Simulation summary

* Hf3ReS4Se4 (P3m1), at 4 GPa: LDA density of states within about 0.4 eV of the Fermi level 0.363 states/eV per atom, largest spin moment on one atom 0.000 μB
* La4BiSb (Fmm2): AM05 density of states within about 0.4 eV of the Fermi level 1.184 states/eV per atom
* Fe2AsBr (P-6m2), spins ferromagnetic: revTPSS density of states within about 0.4 eV of the Fermi level 0.967 states/eV per atom, spin polarisation near the Fermi level -40.90 %, largest spin moment on one atom 1.970 μB
* Nb5Ti3N8 (P2/m), -3% uniaxial strain along [010]: PBEsol (remark: doubtful: the average over energy may be far from the value at the Fermi level itself, and can even change the other way) density of states within about 0.4 eV of the Fermi level 0.444 states/eV per atom
* NbAl12 (Im-3): PBE density of states within about 0.4 eV of the Fermi level 0.472 states/eV per atom
* Au9HgSn2 (C2): WC density of states within about 0.4 eV of the Fermi level 0.293 states/eV per atom
* LuLaRu6Si4 (P6/mmm), at 1.5 GPa: PW91 density of states within about 0.4 eV of the Fermi level 0.805 states/eV per atom
* CrNb3S6 (P6_322), +1.5% biaxial strain in the (10-10) plane: BLYP density of states within about 0.4 eV of the Fermi level 0.254 states/eV per atom, spin polarisation near the Fermi level 52.43 %, largest spin moment on one atom 2.763 μB
* PbSi11 (P3m1): r2SCAN+SOC (remark: doubtful) density of states within about 0.4 eV of the Fermi level 0.080 states/eV per atom
* monoclinic Nb6C5 (C2/m), +3% biaxial strain in the (010) plane: optB88-vdW density of states within about 0.4 eV of the Fermi level 0.351 states/eV per atom
* Hf2CN (Pm), +2.4% shear strain between [001] and [100]: PBE density of states within about 0.4 eV of the Fermi level 0.225 states/eV per atom, energy relative to the unstrained cell 4.175 meV/atom, shear stress 4.538 GPa
* ZrNb5CN5 (P3m1), +3% uniaxial strain along [11-20]: PBEsol density of states within about 0.4 eV of the Fermi level 0.299 states/eV per atom, energy relative to the unstrained cell 13.77 meV/atom, uniaxial stress, positive in tension 13.85 GPa
* Ti2Ta2NbVC6 (Amm2), -4.5% uniaxial strain along [001]: r2SCAN density of states within about 0.4 eV of the Fermi level 0.371 states/eV per atom, energy relative to the unstrained cell 44.82 meV/atom, uniaxial stress, positive in tension -32.63 GPa
* Ti2CN (R-3m): PBE density of states within about 0.4 eV of the Fermi level 0.320 states/eV per atom, energy relative to the P-3m1 order -19.17 meV/atom
* monoclinic Ni4B3, -1% biaxial strain in the (100) plane: vdW-DF-C09 density of states within about 0.4 eV of the Fermi level 0.431 states/eV per atom, energy relative to the unstrained cell 2.201 meV/atom, mean in-plane stress, positive in tension -4.564 GPa
* ScAl6C2Te2 (Pm), on the lattice of ScRh6C2Te2: LDA density of states within about 0.4 eV of the Fermi level 0.284 states/eV per atom
* Mo2C (Pbcn): r2SCAN density of states within about 0.4 eV of the Fermi level 0.547 states/eV per atom
* titanium (Ti) (Fm-3m): PW91 density of states within about 0.4 eV of the Fermi level 1.634 states/eV per atom
* ordered CoGe0.25Si0.75 (P2_1), +2.4% uniaxial strain along [010]: r2SCAN+rVV10 density of states within about 0.4 eV of the Fermi level 0.483 states/eV per atom
* molybdenum monocarbide (MoC) (P6_3/mmc), on the lattice of MoN: PBEsol density of states within about 0.4 eV of the Fermi level 0.336 states/eV per atom
* Ta3V8W (R3m): PBEsol density of states within about 0.4 eV of the Fermi level 0.826 states/eV per atom
* Ti3Co3SiGe2 (P-6): r2SCAN+rVV10 density of states within about 0.4 eV of the Fermi level 0.615 states/eV per atom, spin polarisation near the Fermi level 3.35 %, largest spin moment on one atom 0.694 μB
* CuMnV2Se7 (C2): PBEsol density of states within about 0.4 eV of the Fermi level 0.576 states/eV per atom, spin polarisation near the Fermi level 14.58 %, largest spin moment on one atom 3.328 μB
* MgCd3Cu2O6 (P3m1), +1.6% biaxial strain in the (0001) plane: PBEsol density of states within about 0.4 eV of the Fermi level 0.296 states/eV per atom, energy relative to the unstrained cell 2.347 meV/atom, mean in-plane stress, positive in tension 1.938 GPa